First-principles data

Within r2SCAN meta-GGA, Sn₇S₆Se (space group R3̄, #148) (ε_biax = +2.25% in the (112̄0) plane) is found to have a V/N of 25.6 A^3/atom. Mg3SnSi2O8 (space group C2/m) (+2% biaxial strain in the (100) plane) was studied in DD-RSH-CAM, where its computed lowest direct band-gap energy E_dir equals 4.812 eV. Within HSE06 hybrid DFT, Zn2Ge2PAs3 (space group Amm2) (remark: doubtful: it includes the strain energy of another functional's geometry) is found to have an enthalpy of formation of -0.17 eV atom⁻¹. Within HSE06 hybrid DFT, ordered Mg₀.₂₅Cd₀.₂₅Hg₀.₅Se (space group I4̄2m, #121) is found to have a unit-cell parameter a of 6.126 angstrom, a c-axis lattice parameter of 12.18 angstrom, a crystal density of 6.205 g/cm³, a mean nearest-neighbour distance of 2.614 angstrom, a shortest Hg–neighbor distance in the first coordination shell of 2.674 angstrom and a longest Hg–X distance (X = first-shell neighbor) of 2.674 angstrom. Within HSE06+D3, C₁₂H₁₀Br₂CdN₂O₄ (space group P1̄, #2) is found to have a computed lowest direct band-gap energy E_dir of 3.325 eV. Within HSE06+D3, CO2-III (space group Cmce) (at 2 GPa) is found to have a computed E_gap of 8.49 eV. Within r2SCAN meta-GGA, Ag₂AsOF₅ (space group Imm2, #44) (ε_biax = -2% in the (001) plane) is found to have an absorption edge at α = 10 μm⁻¹ of 5.766 eV, a reflectivity at 589 nm of 5.626 %, an index of refraction at 589 nm of 1.621, an imaginary refractive index (589 nm) of 0.028, an index of refraction at 193 nm of 1.761 and an imaginary refractive index (193 nm) of 0.241. Pt7Ge3Si (space group P-6m2) was studied in SevenNet-l3i5 (machine-learned potential), where its V/N equals 16.2 A^3/atom.